Computed values

Calculations on C3H12AlN [R3m] with HSE06+D3(BJ) yield a conduction-band effective mass of 1.70 m₀.
With PBEsol, we obtain for HgBe2Te3 [Imm2] a mh* (harmonic average over directions) of 0.282 m₀, a GH of 28.44 GPa, a Young's modulus E in the Hill approximation of 72.39 GPa, a Poisson's ratio (Hill) of 0.273 and a polycrystalline longitudinal sound velocity of 3.737 km/s.
With CAM-B3LYP, we obtain for Cd3Mg3S2Se4 [P3m1, #156] (uniaxially strained by -3% along [11-20], zero transverse strain) a theoretical smallest direct gap of 4.859 eV.
Calculations on PdCuIn2 [P-6m2] with LDA (remark: doubtful) yield a mean Fermi speed of 6.726 10⁵ m/s.